First-principles data

Mg2AlSi2 (Immm), under uniaxial strain of +1.6% in the [010] direction, other dimensions fixed by DFT-r2SCAN -> mean nearest-neighbor separation 2.595 Å, minimum first-shell coordination distance d_min of Al 2.572 Å, maximum first-shell bond length around aluminum 2.572 Å
CaCoNiGe2 (I-4m2), (001)-plane biaxial strain: -3%, cell clamped out of plane by DFT-PBEsol -> mean nearest-neighbor separation 2.438 Å, minimum first-shell coordination distance d_min of Ca 3.001 Å, maximum first-shell bond length around calcium 3.177 Å